formula; system; functional; remark; result
van der Waals stack of 5 MoS2 sheets in the order AbA, BcB, AbA, BaB, AbA; sites lettered from the bottom, anions in capitals; HSE06 on r²SCAN+rVV10 geometries; not checked against measurements; "average electrostatic potential at the atoms of layer 2 relative to those of layer 1 (layers numbered from the bottom) -42.6 mV; average electrostatic potential at the atoms of layer 3 relative to those of layer 2 (layers numbered from the bottom) 50.0 mV; average electrostatic potential at the atoms of layer 4 relative to those of layer 3 (layers numbered from the bottom) -0.5 mV; average electrostatic potential at the atoms of layer 5 relative to those of layer 4 (layers numbered from the bottom) -6.4 mV"
5-layer stack of BN in Ab Ca Bc Ab Ba stacking; sites lettered from the bottom, anions in capitals; r²SCAN+rVV10; not checked against measurements; "average electrostatic potential at the atoms of layer 2 relative to those of layer 1 (layers numbered from the bottom) -93.9 mV; Δne transferred upwards from layer 1 to layer 2 2.94 ×10¹² cm⁻²; average electrostatic potential at the atoms of layer 3 relative to those of layer 2 (layers numbered from the bottom) -122.4 mV; Δne transferred upwards from layer 2 to layer 3 3.20 ×10¹² cm⁻²; average electrostatic potential at the atoms of layer 4 relative to those of layer 3 (layers numbered from the bottom) -123.2 mV; Δne transferred upwards from layer 3 to layer 4 3.23 ×10¹² cm⁻²"
5-layer stack of WS2 in AbA BcB CbC BcB CaC stacking; sites lettered from the bottom, anions in capitals; HSE06 on r²SCAN+rVV10 geometries; not checked against measurements; "average electrostatic potential at the atoms of layer 2 relative to those of layer 1 (layers numbered from the bottom) -42.2 mV; average electrostatic potential at the atoms of layer 3 relative to those of layer 2 (layers numbered from the bottom) -0.4 mV; average electrostatic potential at the atoms of layer 4 relative to those of layer 3 (layers numbered from the bottom) 0.1 mV; average electrostatic potential at the atoms of layer 5 relative to those of layer 4 (layers numbered from the bottom) -54.5 mV"
5-layer stack of WSe2 in AbA BcB AbA BaB CbC stacking; sites lettered from the bottom, anions in capitals; r²SCAN+rVV10; not checked against measurements; "average electrostatic potential at the atoms of layer 2 relative to those of layer 1 (layers numbered from the bottom) -38.7 mV; Δne transferred upwards from layer 1 to layer 2 1.35 ×10¹² cm⁻²; average electrostatic potential at the atoms of layer 3 relative to those of layer 2 (layers numbered from the bottom) 46.9 mV; Δne transferred upwards from layer 2 to layer 3 -1.46 ×10¹² cm⁻²; average electrostatic potential at the atoms of layer 4 relative to those of layer 3 (layers numbered from the bottom) 0.9 mV; Δne transferred upwards from layer 3 to layer 4 0.03 ×10¹² cm⁻²"